Calculated properties

When a pseudomorphic Cu overlayer on clean MgO(100) is calculated with rev-vdW-DF2 (remark: the same calculation in r2SCAN+rVV10 missed its lab check on wetting), the film growth energy per atom for ML 1 with unstrained bulk metal as the reference (negative sign = wetting) is 1.56 eV, the formation energy per atom of monolayer 2 relative to the unstrained bulk metal is -0.26 eV, the formation energy per atom of monolayer 3 relative to the unstrained bulk metal is 0.14 eV, the Δγ for the first monolayer, bulk-metal reference is 2.84 J m-2 and the E$_b$ per atom at 1 ML vs. free atoms (positive = bound) is 2.04 eV.
When the gas-phase electron-impact dissociative ionization e + AsOCl → AsO⁺ + Cl + 2e is calculated with B2GP-PLYP-D3(BJ)//ωB97X-D3(BJ) (remark: not checked against measurements), the thermodynamic threshold energy at 0 K is 11.63 eV.
We ran LC-ωPBE-D3(BJ)/SMD//B3LYP-D4 on the aqueous cleavage of the Ti-N bond of Ti(OOH)(OH)2-NHTi(OH)3 (a cluster model of titanium nitride in peroxide) by H3PO4 (1 M etchant, 3 more waters treated explicitly, bond from the metal to the incoming group forms first) (remark: this method missed its lab check; includes the metal's uptake of water; the metal may hold too few waters; forms with a further bridge, which can be much lower, were left out) and found that its ΔG(separated reactants → reactant complex) at 25 °C is -10.7 kJ mol⁻¹, its G$_{rel}$ of the 1st TS (forming Ti–O bond, 25 °C, zero at separated reactants) is 21.5 kJ mol⁻¹, its G(first intermediate) − G(separated reactants) at 25 °C (intermediate with the bond intact and a new non-water group on the metal) is 10.8 kJ mol⁻¹, its Gibbs free energy change at 25 °C from the separated reactants to the second intermediate, with the bond intact and a new non-water ligand on the metal center is -37.7 kJ mol⁻¹, its Gibbs free energy change from the isolated reactants to transition state 3 (titanium–nitrogen bond scission) at 25 °C is -0.8 kJ mol⁻¹ and its ΔG(separated reactants → product complex) at 25 °C is -85.1 kJ mol⁻¹.
We ran CCSD(T)//ωB97X-D3(BJ) on the gas-phase dissociative ionization e⁻ + EtCOMe → CH3C(O)CH2 + CH3⁺ + 2 e⁻ (parent molecule: 2-butanone) and found that its thermodynamic threshold energy at 0 K is 13.39 eV.
When gaseous TiOI⁺ (cation of: iodooxotitanium) is calculated with ωB97M-V//ωB97X-D3(BJ), the spin multiplicity of the ground state is 1.
We ran TASK on an O vacancy near the interface of Hf0.5Zr0.5O2/SiO2 on Si(001) (0.8 Å into the amorphous SiO2 from interface 3, the second interface of SiO2 with Hf0.5Zr0.5O2, at a site bonded to 1 Hf + 1 Si + 1 Zr) (remark: one site in one model; the defect moves or rebonds away from this site; not converged with the cell's size; the same calculation in HSE06 missed its lab check) and found that its defect effective U parameter centered on charge state +1 is -1.18 eV.
When the F-F pair (F on Cu's site) in Cu (Fm-3m) (108-site supercell) is calculated with PBEsol on rescaled r²SCAN geometries (remark: the same calculation in r2SCAN missed its lab check on indium's pairs in Cu and Ag; the two sharing one site, which wasn't tried, may be lower), the binding energy (most stable structure identified, positive for attraction and negative for repulsion) is 0.530 eV.
When an O atom (neighbours Ga at 1.82 Å (which has 3 O), Ga at 1.88 Å (5 O), Zn at 2.22 Å (5 O); 3.01 Å from the defect) at an O vacancy (charge +1; the missing O was bonded to 1 In and 2 Ga; nearest metals Ga at 1.8 Å, Ga at 1.9 Å, In at 2.7 Å, Zn at 3.4 Å and In at 3.5 Å) in a-InGaZnO (In:Ga:Zn = 1:3:2) is calculated with LAK on r²SCAN geometries (remark: not checked against measurements; a learned potential made the glass; this form is never the stable one in HSE06), the one-third of the trace of the ¹⁷O hyperfine tensor is -60.5 MHz, the principal value of A(¹⁷O) with the smallest magnitude is -48.6 MHz, the ¹⁷O HFC tensor principal value of intermediate magnitude is -48.9 MHz and the largest-magnitude ¹⁷O A-tensor principal component is -84.2 MHz.